First-principles data

[DFT-r2SCAN] BiF₅Sn (Cm): formation energy = -2.46 eV/atom
[r2SCAN shifted to the HSE06 gap] CdO₆WZr (P4₂nm): refractive index at long wavelengths = 2.23, electronic permittivity = 4.97, refractive index at 589 nm = 2.32, birefringence at long wavelengths = 0.009, birefringence at 589 nm = 0.007, Abbe number = 19
[DFT-r2SCAN] Bi₂Ga₂O₇Rb₂ (P3̄m1): electrons per atom (filled shells, Rb 4p) = 6.0, band centre from the valence band top (filled shells, Rb 4p) = -8.60 eV, electrons per atom (filled shells, Bi 6s) = 1.5, band centre from the valence band top (filled shells, Bi 6s) = -7.79 eV, electrons per atom (filled shells, Bi 6p) = 1.6, band centre from the valence band top (filled shells, Bi 6p) = -2.40 eV
[DFT-r2SCAN] Ga₃Pd₂Y (Cmcm): states at the Fermi level per eV per atom of its element (Y 4d) = 0.80, states at the Fermi level per eV per atom of its element (Pd 4d) = 0.39, states at the Fermi level per eV per atom of its element (Ga 4s) = 0.046, states at the Fermi level per eV per atom of its element (Ga 4p) = 0.38
[DFT-r2SCAN] BiO₆PuSr (P3̄1c): electron effective mass = 22.00 m_e
[r2SCAN+rVV10] C₁₄H₁₂BBrN₂O₂ (C2/m): electron density of states mass = 14 m_e, effective density of conduction states at 300 K = 1.3e+21 per cm³, distance to the next conduction band = 0.49 eV, hole mass = 5.0 m_e, hole density of states mass = 8.3 m_e, effective density of valence states at 300 K = 6e+20 per cm³
[DFT-r2SCAN] Al₂AuRhTi₂ (P6̄m2): resistivity times mean free path along worst axis = 23.2 ×10⁻¹⁶ Ω m²
[DFT-r2SCAN] Cs2NaCrH6 (P-3m1): mean Bader basin volume (Cs) = 42.0 Å³, mean Bader basin volume (Na) = 10.1 Å³, mean Bader basin volume (Cr) = 11.2 Å³, mean Bader basin volume (H) = 14.6 Å³